Task: estimate the PBE result for C3Si in P63mc (remark: without LO-TO splitting).
Answer: highest-frequency Γ mode without LO–TO splitting 1121 cm⁻¹